Computed values

r2SCAN+rVV10 gives monoclinic Tl₃HoEr₂Te₆ in C2/m an E_form of -1.2 eV atom⁻¹.
DFT (r2SCAN) gives orthorhombic CaZnO₂ in Pna2₁ a nearest-neighbour Zn–O distance of 1.94 angstrom and a nearest-neighbour Ca–O distance of 2.20 angstrom.